Calculations on CdIn2CrCl6 (space group I4/m) with r2SCAN+U+rVV10 yield a site moments (Cr) of 3.43 μB.
Calculations on Cu2CsBrCl2 (space group P21/m, No. 11) with r2SCAN+rVV10 yield a bulk over shear modulus of 2.34, a longitudinal sound speed of 2.71 km/s, a transverse sound speed of 1.41 km/s, a mean sound speed of 1.58 km/s, a Debye temperature of 160 K and a minimum lattice thermal conductivity of 0.36 W/(m K).
Calculations on NiHf4P (space group P4/mcc, No. 124) with r²SCAN yield a mean Bader charge (Hf) of 0.81 e, a mean Bader charge (Ni) of -1.63 e and a mean Bader charge (P) of -1.63 e.
With r²SCAN, we obtain for AlGa3Cu4Se8 (space group P1, No. 1) an elastic constant (C24) of 11.4 GPa, an elastic constant (C25) of 0.0 GPa, an elastic constant (C26) of 0.0 GPa, an elastic constant (C34) of -11.6 GPa, an elastic constant (C35) of 0.0 GPa and an elastic constant (C36) of 0.0 GPa.
With r²SCAN, we obtain for Ag2RhCa4 (space group R-3m, No. 166) a plasma frequency of 3.26 eV, a rms Fermi velocity of 4.89 ×10⁵ m/s, a resistivity times mean free path of 23.5 ×10⁻¹⁶ Ω m², a lowest plasma frequency of 3.23 eV, a highest plasma frequency of 3.33 eV and a resistivity times mean free path along best axis of 22.7 ×10⁻¹⁶ Ω m².
With r²SCAN, we obtain for Y3AgIn3Ge2 (space group P-62m) a shear modulus of 34.5 GPa, a Young's modulus of 90.0 GPa, a Poisson ratio of 0.30, a density of 6.98 g/cm³, a hydrostatic bulk modulus of 76.3 GPa and a universal anisotropy index of 0.35.
With HSE06, we obtain for PaAgTlTe3 (space group Cmcm, No. 63) a calculated least direct gap of 1.97 eV.
Calculations on Nb7Ta2Ti3 (space group Immm, No. 71) with r²SCAN yield a states at Fermi level with spin-orbit coupling of 1.48 per eV per atom and a cohesive energy with spin-orbit coupling of 6.08 eV/atom.
Calculations on Pd3Sr2Si2 (space group C2/m, No. 12) with r²SCAN yield an elastic constant (C46) of -2.1 GPa.
With r²SCAN, we obtain for Ba2Ag3InSn4 (space group P-4m2) a resistivity times mean free path along worst axis of 50.3 ×10⁻¹⁶ Ω m².
Calculations on RbBa2Mg2F9 (space group R3m) with r²SCAN yield an electron density of states mass of 0.49 m_e, an effective density of conduction states at 300 K of 8.6e+18 per cm³, a distance to the next conduction band of 0.41 eV, a hole mass of 8.7 m_e, a hole density of states mass of 19 m_e and an effective density of valence states at 300 K of 2.1e+21 per cm³.
With r²SCAN, we obtain for Mg2Li3BrO6 (space group C2/m, No. 12) a mean Bader charge (Li) of 0.90 e, a mean Bader charge (Mg) of 1.75 e, a mean Bader charge (Br) of 1.72 e and a mean Bader charge (O) of -1.32 e.
With r2SCAN+U, we obtain for MnZnBaF7 (space group P21/c, No. 14) a magnetisation of 0.35 T.
With r²SCAN, we obtain for Y4MgZn3 (space group Pmmm) an interband ε2 (0.5 eV) of 19, an interband ε2 (0.75 eV) of 16, an interband ε2 (1 eV) of 15, an interband ε2 (1.25 eV) of 17, an interband ε2 (1.5 eV) of 20 and an interband ε2 (2 eV) of 18.
Calculations on Tm3Pt4 (space group R-3) with r²SCAN yield a reflectance (450 nm) of 49 %, a reflectance (550 nm) of 56 %, a reflectance (633 nm) of 55 % and a reflectance (650 nm) of 56 %.
With r2SCAN+U, we obtain for Na2FeU2(C2O4)6·4H2O (space group P-1, No. 2) a distance to the next valence band of its spin of 1.71 eV and a distance to the valence top of the other spin of 0.54 eV.
Calculations on zinc metatitanate (ZnTiO3) (space group P-1, No. 2) with r2SCAN shifted to the HSE06 gap yield a refractive index at long wavelengths of 1.89, an electronic permittivity of 3.59, a refractive index at 589 nm of 1.94, a birefringence at long wavelengths of 0.151, a birefringence at 589 nm of 0.165 and a Abbe number of 30.
Calculations on Sr2Cu2Ga (space group C2/c) with r²SCAN yield a resistivity times mean free path along worst axis of 36.3 ×10⁻¹⁶ Ω m².
With r²SCAN, we obtain for GaCuIrMg (space group F-43m, No. 216) a shear modulus of 34.2 GPa, a Young's modulus of 95.3 GPa, a Poisson ratio of 0.39, a density of 10.4 g/cm³, a hydrostatic bulk modulus of 151 GPa and a universal anisotropy index of 15.
With r2SCAN+U, we obtain for W2NiMgO8 (space group P1, No. 1) an electron density of states mass of 12 m_e, an effective density of conduction states at 300 K of 1e+21 per cm³, a distance to the next conduction band of its spin of 0.02 eV, a hole mass of 3.2 m_e, a hole density of states mass of 6.6 m_e and an effective density of valence states at 300 K of 4.2e+20 per cm³.
Calculations on CrMn3Na4Se8 (space group R-3m, No. 166) with r²SCAN yield a plasma frequency of 1.89 eV, a rms Fermi velocity of 3.04 ×10⁵ m/s, a resistivity times mean free path of 44.1 ×10⁻¹⁶ Ω m², a lowest plasma frequency of 1.45 eV, a highest plasma frequency of 2.08 eV and a resistivity times mean free path along best axis of 38.2 ×10⁻¹⁶ Ω m².
With r²SCAN, we obtain for RbSnO(AsO4) (space group Pna21) an electrons per atom (filled shells, Rb 4p) of 6.0, a band centre from the valence band top (filled shells, Rb 4p) of -8.41 eV, an electrons per atom (filled shells, Sn 5s) of 0.7, a band centre from the valence band top (filled shells, Sn 5s) of -6.76 eV, an electrons per atom (filled shells, Sn 5p) of 0.9 and a band centre from the valence band top (filled shells, Sn 5p) of -4.09 eV.
Calculations on Sn4In9S17 (space group Pbam, No. 55) with HSE06 yield a calculated band gap of 0.00 eV.
Calculations on BiAsTe3 (space group P21/m, No. 11) with r2SCAN+rVV10 yield a hole mass (along b) of 0.39 m_e, a hole mass (at 2° from the normal to the bc plane) of 0.40 m_e and a hole mass (at 2° from c) of 2.2 m_e.
Calculations on NbAuGa2 (space group P4/mmm) with r²SCAN yield a states at the Fermi level per eV per atom of its element (Nb 4d) of 0.65, a states at the Fermi level per eV per atom of its element (Au 5d) of 0.067, a states at the Fermi level per eV per atom of its element (Ga 4s) of 0.041 and a states at the Fermi level per eV per atom of its element (Ga 4p) of 0.11.
Calculations on C28H24Cd2N6O12 (space group P-1, No. 2) with r2SCAN+rVV10 yield an energy above hull of 274 meV/atom, a cohesive energy of 4.99 eV/atom and a density of 2.08 g/cm³.
Calculations on NiCa2O3Br (space group P4/nmm, No. 129) with r2SCAN+U+rVV10 yield a field gradient Vzz (Br) of 1.92 ×10²¹ V/m², a field gradient's asymmetry (Br) of 0.00, a quadrupole coupling size (Br) of 14.4 MHz and a highest NQR line (Br) of 7.18 MHz.
With r²SCAN, we obtain for VTi5N6 (space group C2/m, No. 12) a volume of 9.4 Å³/atom.
Calculations on IrFeZn2O6 (space group P21/c, No. 14) with r2SCAN+U yield an electrons per atom (filled shells, Zn 3d) of 9.9, a band centre from the Fermi level (filled shells, Zn 3d) of -5.70 eV, an electrons per atom (filled shells, Fe 3d) of 5.7, a band centre from the Fermi level (filled shells, Fe 3d) of -6.76 eV, an electrons per atom (filled shells, Ir 5d) of 6.4 and a band centre from the Fermi level (filled shells, Ir 5d) of -4.49 eV.
With r²SCAN, we obtain for quaternary Heusler AlCoFeTa a calculated band gap of 0.00 eV.
With r²SCAN, we obtain for Fe2ThSi2 (space group I4/mmm, No. 139) an elastic constant (C11) of 225 GPa, an elastic constant (C12) of 87.5 GPa, an elastic constant (C13) of 87.6 GPa, an elastic constant (C33) of 169 GPa, an elastic constant (C44) of 91.7 GPa and an elastic constant (C66) of 96.3 GPa.
With r²SCAN, we obtain for YbAl2Si2O8 (space group P-3c1) a plasma frequency of 0.73 eV, a rms Fermi velocity of 1.55 ×10⁵ m/s, a resistivity times mean free path of 370 ×10⁻¹⁶ Ω m², a lowest plasma frequency of 0.70 eV, a highest plasma frequency of 0.74 eV and a resistivity times mean free path along best axis of 349 ×10⁻¹⁶ Ω m².